crystal	space group	case	theory	remark	activation energy of diffusion with equilibrium vacancies, Sc-rich [eV]	activation energy of diffusion with equilibrium vacancies, Al-rich [eV]
ScAl	Pm-3m	Ti migration by the vacancy mechanism, on Al's site, paired with a vacancy of Al, rich limits set by the pure elements or spontaneous vacancies, ignoring other compounds	PBEsol on r²SCAN geometries	the same calculation in r2SCAN missed its lab check; the whole cell distorts, so it may depend on the cell's size; an upper bound; diffusion in real samples may be far faster	3.41	4.35